Simulation summary

Calculations on a sheet of VMoNbS6 in Cm (1 layer) with r2SCAN+D3(BJ) yield a formation energy of -1.05 eV per atom.
Calculations on Re substituting for Ti in ZrTiSe4 in P2/m (1 in 4) with r2SCAN+D3(BJ) yield a substitution energy of 3.65 eV.
With WC, we obtain for P substituting for O (site 3 of 4) in LiHZnCO4 in Pmn21 (1 in 16) a net spin moment of the cell of 1 μB and a largest spin moment on one atom of 0.293 μB.
Calculations on WV2CrN4 in P-6m2, no. 187 with vdW-DF-cx yield a density of states within about 0.4 eV of the Fermi level of 0.509 states/eV per atom.